First-principles data

intermediate for Si-Ge bond breaking in wet etching of SiGe by aqueous HF2⁻ (cluster model SiH(SiH3)2-GeH3), 3 further explicit waters, etchant at 1 mol/L, associative path; at this point: adduct by ωB97M-V/SMD//B3LYP-D4 → Si-Ge Wiberg bond order (bond to the leaving group) 0.78, intrinsic atomic orbital charge on the central Si 0.34 e, intrinsic atomic orbital charge on the leaving Ge 0.02 e, Si-F Wiberg bond order (new bond) 0.23
α-cristobalite SiO2(101) with 4.9 single silanols per nm², reaction O-H* + GeCl4 → O-GeCl3* + HCl (first ligand exchange), 1.63 nm² cell by RPBE//r2SCAN+rVV10 (remark: not checked against measurements) → adsorption energy before reaction (negative if bound) 0.27 eV, reaction energy (from the separated reactants to the separated products) 0.43 eV, reaction energy (from the separated reactants to the adsorbed products, before desorption) 0.43 eV, desorption energy of the gaseous product 0.00 eV
Mg interstitial in a-Al3O3N, Fermi level at mid-gap by r2SCAN+rVV10 on r2SCAN geometries (remark: not checked against measurements; a learned potential made the glass) → most stable charge state 2 e
AlIr (Pm-3m), shear displacement of 1/2[1-11] across the (110) slip plane, under 2% tensile biaxial strain in the plane by RPBE on r2SCAN geometries (remark: not checked against measurements) → fault energy after the whole slip (relaxed only along the normal) 1401 mJ/m²
Ga-substituted polar orthorhombic Hf0.5Zr0.5O2 with Ga on 6.25% of cation sites and 1.56% of the O sites vacant to compensate it, (001) film at -3% biaxial strain, one quasi-random Hf15Zr15Ga2O63 cell by r2SCAN+rVV10 → mean Born effective charge of Ga 3.53 e, mean Born effective charge of Hf 5.21 e, mean Born effective charge of Zr 5.31 e, mean Born effective charge of O -2.62 e
bilayer of α-In2Se3-type Ga2Se3 (fourfold side down) in AbBcA CaAbC stacking, sites lettered from the bottom, anions in capitals by r2SCAN+rVV10 (remark: rough, as the fitted sliding curve is poor) → interlayer shear mode of rigid layers 11.6 cm-1
isolated Co adatom on a pseudomorphic Nb monolayer on Ta(110) by transition-state theory on r2SCAN+rVV10 (remark: not checked against measurements; functionals disagree on its spin; the added element's arrangement is assumed) → rate per path of hopping in the easiest direction (25 °C) 3.7e+06 s⁻¹, rate per path of hopping in the easiest direction (100 °C) 5.1e+07 s⁻¹, rate per path of hopping in the easiest direction (250 °C) 1e+09 s⁻¹, rate per path of hopping in the easiest direction (400 °C) 5.4e+09 s⁻¹
copper dialuminide (CuAl2) (I4/mcm), nickel replacing aluminum by PBEsol + defect scattering theory (remark: not checked against measurements) → residual resistivity in the dilute limit (averaged over directions) 5.47 μΩ cm per at.%
monoclinic gallium oxide, manganese replacing gallium, on the Ga site with 6 O neighbours at a mean 2.00 Å, net spin 4 μB at charge 0 and 5 μB at charge -1 by HISS (remark: the host also self-traps holes; such values missed their lab check) → emission width at 0 K (hole capture at charge -1) 0.61 eV
ionizing collision of an electron with a free ZrHCl2 molecule producing ZrHCl + Cl⁺ + 2e by r2SCAN-D4//ωB97X-D3(BJ) (remark: not checked against measurements) → thermochemical threshold energy at 0 K 18.35 eV
Co adatom at a close-packed Cu(100) step by transition-state theory on r2SCAN+rVV10 (remark: this method missed its lab check on barriers) → rate per path of descending the step by a hop (25 °C) 5.8e-05 s⁻¹, rate per path of descending the step by a hop (100 °C) 0.14 s⁻¹, rate per path of descending the step by a hop (250 °C) 1000 s⁻¹, rate per path of descending the step by a hop (400 °C) 140000 s⁻¹
TiC (Fm-3m), Ru migration by the interstitial mechanism by r2SCAN → Bader charge of Ru (at the transition state) 0.18 e, magnetic moment of Ru (at the transition state) 0.0 μB, relaxation volume (at the transition state) 25.1 Å³, shortest Ru-C distance (at the transition state) 1.82 Å, shortest Ru-Ti distance (at the transition state) 2.10 Å
dipolar dissociation (DD) channel e⁻ + SiOCl → O⁻ + [SiCl]⁺ + e⁻ (gas phase) by PBE0-D3(BJ)//ωB97X-D3(BJ) (remark: not checked against measurements) → thermochemical threshold energy at 0 K 11.57 eV
α-alumina (R-3c), interstitial rhodium, net spin 0 μB at charge +3 and 1 μB at charge +2, in a metastable form at charge +3 by r2SCAN + one-dimensional multiphonon theory with HSE06 coupling (remark: from an extrapolated curve; other routes probably dominate; such values missed their lab check badly, and real capture can be far faster) → direct multiphonon capture cross-section at 300 K (electron capture at charge +3) 6.4e-23 cm²
zinc-blende SiGe (F-43m), P on Ge's site next to P on Si's site, an ordered alloy, in its lowest form at each charge by DD-r2SCAN (remark: not checked against measurements) → relaxation volume (charge +1, Fermi level at the valence band top) -2.7 Å³, relaxation volume (charge +1, Fermi level at the conduction band bottom) -5.4 Å³, slope of the formation energy with tensile biaxial strain in the (001) plane (charge +1, Fermi level at the valence band top) 19 meV/%, slope of the formation energy with tensile strain under uniaxial stress along [110] (charge +1, Fermi level at the valence band top, minimum over orientations) -29 meV/%, slope of the formation energy with tensile strain under uniaxial stress along [110] (charge +1, Fermi level at the valence band top, maximum over orientations) 47 meV/%
gaseous MoCl(CO)5⁻, anion of: pentacarbonylchloromolybdenum by ωB97M-V//ωB97X-D3(BJ) → ground-state spin multiplicity 1
gas-phase dissociative ionization e⁻ + InMe(iBu) → InMe + iBu⁺ (rearranged) + 2 e⁻ by CCSD(T)//ωB97X-D3(BJ) (remark: not checked against measurements) → thermochemical threshold energy at 0 K 7.53 eV
a-Si3N4 with 4.3 NH2/nm² and 4.3 NH/nm², reaction N-H* + Si3H8 → N-SiH2(SiH3)* + SiH4, 1.16 nm² cell by rev-vdW-DF2//r2SCAN+rVV10 (remark: r2SCAN+rVV10 missed its lab check on barriers; its edge-sharing tetrahedra may be unusually reactive; one patch of a glass that a learned potential made; other bonds change too; the saddle may be that of another motion; the slab has a lower form) → activation barrier (from the adsorbed state) 1.18 eV, transition-state energy (relative to the separated reactants) 0.65 eV
SbH2Br → SbH2 + Br (gas phase) by PBE0-D3(BJ)//ωB97X-D3(BJ) (remark: not checked against measurements) → bond dissociation energy at 0 K 2.72 eV
antimonselite (antimony selenide), germanium replacing antimony, on the 4c site with 6 Se neighbours at a mean 2.95 Å by DD-RSH-CAM (remark: a further charge may be stable; this method missed its lab check) → highest stable charge 3 e, lowest stable charge -1 e
polar orthorhombic (Pca21) HfO2 with Al on 6.25% of the cation sites and Ta on 6.25% of the cation sites, stress-free, one quasi-random Hf28Al2Ta2O64 cell, uniform polarization reversal with oxygen crossing the cation planes, through Pbcm by r2SCAN+rVV10 → mean travel of the anions relative to the cations 0.743 Å, effective charge of an anion over its travel -2.03 e
BN (F-43m), Y on B's site at the intrinsic stacking fault on (111), charge 0 by r2SCAN (remark: not checked against measurements) → segregation energy (on the site nearest the fault plane, negative if bound) -0.988 eV, change in the fault energy per 1% of sites (estimated for a dilute random solution) -38.2 mJ/m²
gaseous Pt(CH3)2(CO)2, 10 Pa in 100 Pa of N2 by unimolecular rate theory on ωB97M(2)//PBE0-D3(BJ) (remark: the same calculation in ωB97M-V missed its lab check on main-group rates) → log10 of an upper bound on the total one-step unimolecular decomposition rate in s⁻¹ (100 °C) -2.4, log10 of an upper bound on the total one-step unimolecular decomposition rate in s⁻¹ (200 °C) 1.6, log10 of an upper bound on the total one-step unimolecular decomposition rate in s⁻¹ (300 °C) 3.7, log10 of an upper bound on the total one-step unimolecular decomposition rate in s⁻¹ (400 °C) 4.8, temperature at which an upper bound on the total one-step unimolecular decomposition rate reaches 0.01 s⁻¹ 105 °C
gaseous IF5, name: iodine pentafluoride by ωB97M-V without VV10//ωB97X-D3(BJ) (remark: not checked against measurements) → mean static electronic polarizability 6.29 Å³
reactant-side complex (gas-phase oxidative addition, RhCl(PF3)2 + SiH2Cl2 → Rh(SiH2Cl)Cl2(PF3)2), singlet by ωB97X-D3(BJ) → entropy at 298 K and 1 bar relative to the separated reactants -174.1 J/(mol K), Cl-Si distance (additional bond between the two reactants) 2.94 Å, Cl-Si Mayer bond order (additional bond between the two reactants) 0.18, total Hirshfeld charge on the first reactant's atoms -0.09 e
oxygen vacancy in amorphous InGaZnO4 (cooling rate 270 K/ps), 168-atom sample no. 4 by r2SCAN + transition-state theory (remark: a learned potential made the glass; not checked against measurements; corrected for the glass's own relaxation) → activation energy of the defect's diffusivity (charge +2, 100 to 400 °C) 1.80 eV, log10 of the diffusivity's Arrhenius prefactor in cm²/s (charge +2, 100 to 400 °C) -1.3
monocation [Cu(C2H4NO2)(H2O)4]⁺ in water solution, octahedral, doublet, ligand bound by 1 amine N and 1 carboxyl O; ligand, in any protonation state: glycinate by B3LYP-D4/C-PCM with no outer waters → highest harmonic wavenumber 3846 cm-1
gas-phase reaction ZrCp2(NEtMe)2 → ZrCp2(NEtMe) + NEtMe by a collision-limit estimate on PBE0-D3(BJ) (remark: not checked against measurements) → log10 of an upper bound on the high-pressure rate constant in s⁻¹ (200 °C) -8.7, log10 of an upper bound on the high-pressure rate constant in s⁻¹ (300 °C) -3.5, log10 of an upper bound on the high-pressure rate constant in s⁻¹ (400 °C) 0.1
gas-phase ReO2(NH2) fragmentation yielding ReO2 and NH2 by CCSD(T)//ωB97X-D3(BJ) (remark: not checked against measurements; some of this molecule's thresholds have a large triples correction) → bond dissociation energy at 0 K 4.68 eV
single Cu atom on freestanding 1T-HfS2 monolayer with one S vacancy in the top S layer, where it lands from above by r2SCAN+rVV10 → Bader charge of Cu -0.38 e, shortest Cu-Hf distance 2.76 Å
Ti(N(CH3)2)Cl2 adsorbed on Si-terminated C54-TiSi2(111) precovered with 17.6 Si per nm², 1.36 nm² cell by rev-vdW-DF2 (remark: the surface itself rearranges; the layer rearranges into a lower form than its reference; the layer has a lower arrangement that the search missed; the search may have missed a lower arrangement of the layer) → shortest bond from adsorbate Ti to surface Si 2.60 Å, shortest bond from adsorbate N to surface Si 1.84 Å, Ti-N bond length within the adsorbate 2.23 Å, C-N bond length within the adsorbate 1.49 Å, longest Ti-Cl bond length within the adsorbate 2.28 Å
Si dangling bond back-bonded to one Ge, one O and one Si near the interface of HfO2/SiO2 on Si0.75Ge0.25(001) pseudomorphically strained to Si, 0.6 Å into the Si0.75Ge0.25 from interface 1, the upper (001) face of Si0.75Ge0.25 against SiO2 by HISS (remark: one site in one model; one charge is only metastable; the same calculation in HSE06 failed its lab check on Si and SiC) → transition level above valence band of Si0.75Ge0.25 (0/-1) 1.44 eV